First-principles data

Ta₄MnP (P4/mcc, #124) / MACE-MPA-0 (machine-learned potential) / bulk modulus 279 GPa
Au5Sn (R32) / DFT-HSE06 / calculated band gap 0.00 eV; vs experiment: band gap = 0 eV (a metal, no gap)
Sn₄SSeTe₂ (R3̄m, #166) / DFT-PBEsol / calculated band gap 0.00 eV
Mo₄Co₂CuNi (Pmm2, #25), 2 + 2 superlattice / DFT-PBEsol / density of states within about 0.4 eV of the Fermi level 0.833 states/eV per atom